Calculated properties

We ran r2SCAN on the 11 O atoms (those within 4 Å of the defect) at an O vacancy (charge 0; the missing O was bonded to 3 In; nearest metals In at 1.9 Å, In at 2.0 Å, In at 3.0 Å, Zn at 3.3 Å and In at 3.6 Å) in underdense amorphous InGaZnO4 of density 4.75 g/cm³ (remark: not checked against measurements; a learned potential made the glass) and found that its mean initial-state chemical shift in O 1s binding energy with respect to the same sites in the defect-free host is -0.11 eV.